DFT results

DFT (r2SCAN) gives a Ga atom (bonded to 4 O; 3.34 Å from the defect) at interstitial H (charge +1; as a hydroxyl; nearest metals In at 2.6 Å, Zn at 2.7 Å, Zn at 2.7 Å, Zn at 2.7 Å and Ga at 3.3 Å) in amorphous InGaZnO4 of low density (5.24 g/cm³) (remark: not checked against measurements; a learned potential made the glass; without the cell's charged background, about 0.2 eV higher per unit of positive charge; with the core hole its sign may differ) an initial-state contribution to the Ga 1s binding energy shift from the average over Ga atoms in the defect-free film of 0.01 eV and a Ga 1s binding energy shift without final-state effects, relative to the same atom in the absence of the defect of 0.05 eV.